Calculated properties

(100)-oriented FePt4Ni3 surface (No. 139), t_film = 3.8 Å
functional: r²SCAN
net spin moment: 1.0 μ_B/atom

Co3Al (No. 225)
functional: PBEsol+SOC
net spin moment: 1.0 μ_B/atom